B2GP-PLYP-D3(BJ)//ωB97X-D3(BJ) predicts that the gas-phase reaction e + AlF3(CO) → CO⁺ + AlF3 + 2e (remark: not checked against measurements) has a thermodynamic threshold energy at 0 K of 14.63 eV.